First-principles data

[HSE06 ΔSCF on r²SCAN+rVV10 geometries] hydroxylated α-Al2O3(0001), with 15.3 bridging OH per nm², F atom (bonded to 2 Al of the surface) of reacted PF5 (split into F4HOP (with OH from the slab, with no bond to the surface) and F (on Al)), coverage 0.73 per nm² (remark: its lab check passed, but had no case like this; other products may be lower): core-level F 1s binding energy (from the vacuum level of the adsorbate-free surface, calibrated to one measured line) = 689.33 eV